First-principles data

At the B1WC level, C₃₂H₂₂CuN₈O₄S₄ (P1) (under 4 GPa) shows a calculated Eg of 1.3 eV.
At the DFT-PBEsol level, Ca₂CdO₂I₂ (C2/m) shows a calculated Eg of 2.6 eV.
According to DFT-PBEsol, CsEuTe₂ (P6₃/mmc) (uniaxial strain ∥ [0001]: +1.2%) has a calculated Eg of 0.0 eV.
At the DFT (r2SCAN) level, VCr₂Mn₃ (P4/mmm) shows a calculated Eg of 0.0 eV.
At the GW (G0W0@HSE06) level, BaSrTi₂Sn₄O₁₂ (I4mm) (biaxial ε∥ = -1%, (001) plane) shows a calculated Eg of 3.1 eV.
At the hybrid DFT (HSE06) level, Fr₂Ni₂Br₃Cl₃ (R3̄m) shows a calculated Eg of 2.0 eV.
At the r2SCAN+D3(BJ) level, C17H22B10 (P-1) (at 6 GPa) shows a calculated Eg of 1.7 eV.
According to hybrid DFT (HSE06), GdScCu₄ (Pmma) has a calculated Eg of 0.0 eV.
At the hybrid DFT (HSE06) level, CoRu₂ (Cmcm) (using the CoNi₂ cell parameters) shows a calculated Eg of 0.0 eV.
According to hybrid DFT (HSE06), NaBaZnSb (F4̄3m) has a calculated Eg of 1.0 eV.
According to DFT-PBEsol, HfZrCdC (Amm2) ([100], [010] shear strain component = +2.25%) has a calculated Eg of 0.0 eV.
At the DFT-PBEsol level, CaZnCdSO₆ (R3) (remark: doubtful: the cells may differ in a second way, such as a distortion that only some of them made, so their differences needn't come from the stated change) shows a calculated Eg of 2.1 eV.
At the HSE06@PBE level, ZrSiC₂ (P3m1) (biaxial ε∥ = -0.75%, (0001) plane) shows a calculated Eg of 0.8 eV.
At the hybrid DFT (HSE06) level, V₂Cu (Fmmm) shows a calculated Eg of 0.0 eV.
According to HSE06+D3(BJ), Sc₂BiSbTe₆ (Cm) has a calculated Eg of 1.0 eV.
At the HSE06+D3 level, C₂H₆Se₆ (P2₁/c) (uniaxial strain ∥ [010]: -0.5%) shows a calculated Eg of 1.4 eV.
According to DFT-PBEsol, CaSnZn2O4 (Pmm2) has a calculated Eg of 1.4 eV.
According to GW (G0W0@PBEsol), C₁₂H₁₆NiO₂S₈ (P1̄) has a calculated Eg of 1.7 eV.
At the hybrid DFT (HSE06) level, FeCo₃Si₂ (C2/m) (under 10 GPa) shows a calculated Eg of 0.0 eV.
According to HSE06@PBE, Ga6PAs5 (Cm) (-2% biaxial strain in the (010) plane) has a calculated Eg of 1.6 eV.
According to hybrid DFT (HSE06), BaRu₂AsP (I4mm) has a calculated Eg of 0.0 eV.
At the r2SCAN+D3(BJ)+SOC level, Sr₂IrPt₃In₄ (P4̄m2) (under 6 GPa) shows a calculated Eg of 0.0 eV.
At the DFT-PBEsol level, Ti₃Mo₂Al (P4/mmm) shows a calculated Eg of 0.0 eV.
According to r2SCAN+rVV10, Ta6WSi (Pm-3) has a calculated Eg of 0.0 eV.